DFT results

polar orthorhombic HfO₂ (Pca2₁), point defect Mg(Hf), charge -1, spin 1/2, about C1 symmetry, nucleus: O with 1 Mg at 2.11 Å and 2 Hf at 2.24 to 2.26 Å, with the most spin
functional: r2SCAN on HSE06 geometries
remark: this charge is never the stable one; the electron may be partly the host's own
e²qQ/h for ¹⁷O: -13.0 MHz
Voronoi atomic spin population ρ: 0.768 electrons